Calculations on F2Li3Na3Te2 in R-3m, No. 166 with HSE06+D3 yield a theoretical E_gap of 3.92 eV.

With hybrid DFT (HSE06), we obtain for CsO4SnV in P3m1, No. 156 a theoretical E_gap of 4.13 eV.

With r²SCAN+rVV10, we obtain for I3PSn3 in R3m, No. 160 a theoretical E_gap of 0.94 eV.

With r²SCAN+rVV10, we obtain for Cs6HgTe4 in P63mc a theoretical E_gap of 1.54 eV.